- Pb9Sb8S21 in C2/c, +3.38% shear strain between [100] and [010]: HSE06 hybrid DFT average distance from each atom to its closest neighbor 2.536 Å, shortest S–neighbor distance in the first coordination shell 2.394 Å, first-shell S bond distance (max.) 3.309 Å
- α-Al, +2.25% shear strain between [001] and [110]: r2SCAN meta-GGA average distance from each atom to its closest neighbor 2.802 Å, shortest Al–neighbor distance in the first coordination shell 2.802 Å, first-shell Al bond distance (max.) 2.847 Å
- Pt7Co in Fm-3m, +2% biaxial strain in the (001) plane, other dimensions held: GGA-PBEsol average distance from each atom to its closest neighbor 2.770 Å, shortest Pt–neighbor distance in the first coordination shell 2.770 Å, first-shell Pt bond distance (max.) 2.797 Å
- Ru5Pt4 in I4/mmm, on the lattice of Ag4Ru5: r2SCAN meta-GGA average distance from each atom to its closest neighbor 2.717 Å, mean distance d_avg of the 12 nearest atoms from the Pt site 2.835 Å
- C3H12AlN in R3m, on the lattice of C3H12GaN: rVV10 average distance from each atom to its closest neighbor 1.241 Å, mean distance d_avg of the 3 nearest atoms from the Al site 1.607 Å
- TiZrTe4 in P2/m, +2% uniaxial strain along [001], other dimensions held: r²SCAN+D3(BJ) average distance from each atom to its closest neighbor 2.815 Å, shortest Ti–neighbor distance in the first coordination shell 2.790 Å, first-shell Ti bond distance (max.) 2.815 Å
- AlTe3 in Cmcm, on the lattice of ScTe3: rev-vdW-DF2 average distance from each atom to its closest neighbor 2.937 Å, mean distance d_avg of the 9 nearest atoms from the Al site 3.280 Å
- Ta2W2Co in I4/mmm, on the lattice of Ta2W2Ru: r2SCAN meta-GGA average distance from each atom to its closest neighbor 2.723 Å, mean distance d_avg of the 8 nearest atoms from the Co site 2.719 Å